With harmonic transition-state theory on optB88-vdW//rev-vdW-DF2, we obtain for the dissociation of adsorbed NH into adsorbed H and N on NH-covered Rh(111) (precoverage 6.0 nm⁻²) (cell cross-section 1.01 nm^2) (remark: the same calculation in rev-vdW-DF2 missed its lab check on clean surfaces' barriers; the layer rearranges into a higher form than its reference, and a lower one may exist) a base-10 logarithm of the forward reaction rate constant in s⁻¹ at 200 °C of 2.0, a base-10 logarithm of the forward reaction rate constant in s⁻¹ at 300 °C of 4.0, a base-10 logarithm of the forward reaction rate constant in s⁻¹ at 400 °C of 5.4 and a 300 °C reverse rate constant per site at unit coverages, log10(k/s⁻¹) of 4.1. Calculations on the reaction CH3C* → CH3* + C* on Mo(321) with harmonic transition-state theory on r2SCAN+rVV10//rev-vdW-DF2 (remark: the same calculation in rev-vdW-DF2 missed its lab check on barriers) yield a base-10 logarithm of the forward reaction rate constant in s⁻¹ at 200 °C of 1.5, a base-10 logarithm of the forward reaction rate constant in s⁻¹ at 300 °C of 3.7, a base-10 logarithm of the forward reaction rate constant in s⁻¹ at 400 °C of 5.2 and a 300 °C reverse rate constant per site at unit coverages, log10(k/s⁻¹) of -0.6. Calculations on the loss of one O atom from adsorbed POF$_3$ to the Ir(111) surface, leaving PF$_3$* and O* with harmonic transition-state theory on RPBE//rev-vdW-DF2 (remark: the reactant is unbound in this method, so this means little) yield a base-10 logarithm of the forward reaction rate constant in s⁻¹ at 200 °C of 12.8, a base-10 logarithm of the forward reaction rate constant in s⁻¹ at 300 °C of 12.8 and a base-10 logarithm of the forward reaction rate constant in s⁻¹ at 400 °C of 12.9. Calculations on the loss of one H atom from adsorbed CH$_2$C(O)CHCO to the Ru(10$\bar{1}$1) surface, leaving CHC(O)CHCO* and H* with harmonic transition-state theory on r2SCAN+rVV10//rev-vdW-DF2 (remark: the same calculation in rev-vdW-DF2 missed its lab check on barriers) yield a base-10 logarithm of the forward reaction rate constant in s⁻¹ at 200 °C of 5.1, a base-10 logarithm of the forward reaction rate constant in s⁻¹ at 300 °C of 6.5, a base-10 logarithm of the forward reaction rate constant in s⁻¹ at 400 °C of 7.5 and a 300 °C reverse rate constant per site at unit coverages, log10(k/s⁻¹) of 5.9. Calculations on SiH$_2$Cl$_2$(a) → SiHCl$_2$(a) + H(a) on Si-terminated C54-TiSi$_2$(111) with 8.8 atoms/nm² of predeposited Si (cell cross-section 1.36 nm^2) with harmonic transition-state theory on optB88-vdW//rev-vdW-DF2 (remark: the same calculation in rev-vdW-DF2 missed its lab check on clean surfaces' barriers) yield a base-10 logarithm of the forward reaction rate constant in s⁻¹ at 200 °C of 2.5, a base-10 logarithm of the forward reaction rate constant in s⁻¹ at 300 °C of 4.2, a base-10 logarithm of the forward reaction rate constant in s⁻¹ at 400 °C of 5.4, a 300 °C reverse rate constant per site at unit coverages, log10(k/s⁻¹) of 0.6 and a log10 γ at 300 °C, γ = reaction probability per gas-surface collision of -7.8. With harmonic transition-state theory on optB88-vdW//rev-vdW-DF2, we obtain for the reaction SiF4* → SiF3* + F* on Mo/Si-terminated tetragonal MoSi2(110) (remark: the same calculation in rev-vdW-DF2 missed its lab check on barriers; DFT didn't follow the whole path) a base-10 logarithm of the forward reaction rate constant in s⁻¹ at 200 °C of 7.3, a base-10 logarithm of the forward reaction rate constant in s⁻¹ at 300 °C of 8.1, a base-10 logarithm of the forward reaction rate constant in s⁻¹ at 400 °C of 8.7, a 300 °C reverse rate constant per site at unit coverages, log10(k/s⁻¹) of 3.6 and a log10 γ at 300 °C, γ = reaction probability per gas-surface collision of -4.0.